DFT results

TaMoSi in P-62m | GGA-PBEsol | lowest optical phonon at the zone centre (negative if imaginary) 92.25 cm⁻¹ | resistivity from phonons at 300 K (in the basal plane) 78.08 μΩ cm | resistivity from phonons at 300 K (along c) 36.18 μΩ cm | electron-phonon coupling constant λ 0.273 | electrons' mean free path at 300 K 5.253 nm
CdMg3ZnS2Te3 in Cm, -2.4% biaxial strain in the (001) plane | r²SCAN | lowest optical phonon at the zone centre (negative if imaginary) 41.94 cm⁻¹ | mean electronic relative permittivity 5.436 | long-wavelength refractive index (mean over directions) 2.332
Bi3 O2 S3 in No. 139, uniaxially strained by +3% along [100], zero transverse strain | PET-OMAD-S+D3(BJ) (machine-learned potential) | lowest optical phonon at the zone centre (negative if imaginary) 11.56 cm⁻¹
N2 Nb1 Zr1 in No. 59 | DFT-LDA | volume 10.8 Å³ per atom
cinnabar (HgS) in No. 154 | DD-r²SCANH | computed smallest direct gap 2.390 eV [lab value: band gap 2.0 eV (hexagonal, 300 K)]
Cd2 Ge1 Se4 in No. 121, (001) biaxial strain, ε = +2.4% | r²SCAN | lowest optical phonon at the zone centre (negative if imaginary) 50.22 cm⁻¹ | mean electronic relative permittivity 6.093 | long-wavelength refractive index (mean over directions) 2.468
ordered In₀.₆Ga₀.₂Al₀.₂P in No. 160 | PET-OMAD-S (machine-learned potential) | lowest optical phonon at the zone centre (negative if imaginary) 40.95 cm⁻¹ | mean lattice thermal conductivity at 300 K 24.35 W/(m K) | lattice thermal conductivity across the c axis at 300 K 27.85 W/(m K) | lattice thermal conductivity along the c axis at 300 K 17.35 W/(m K) | mean lattice thermal conductivity at 300 K with a single isotope of each element 24.58 W/(m K)
Ba1 H1 N1 in No. 107 | r²SCAN | hole mass (harmonic mean over directions) 0.798 m_e
Nb2 Se5 in No. 15 | r²SCAN | volume 25.2 Å³ per atom
Ga1 In2 N3 in No. 164, +1.5% axial strain in the [0001] direction | PET-OMat-S+D3(BJ) (machine-learned potential) | energy relative to the unstrained cell 2.796 meV/atom | uniaxial stress, positive in tension 5.082 GPa
C2 Nb1 Ti1 in No. 160 | GGA-PBEsol | elastic constant C13 150.9 GPa | elastic constant C33 616.9 GPa | elastic constant C44 130.2 GPa | Poisson's ratio (Hill average) 0.260 | longitudinal speed of sound in a polycrystal 8.728 km/s | transverse speed of sound in a polycrystal 4.968 km/s
GaAsS3Se in P1 | SevenNet-l3i5 (machine-learned potential) (remark: without LO-TO splitting) | top optical phonon 372 cm⁻¹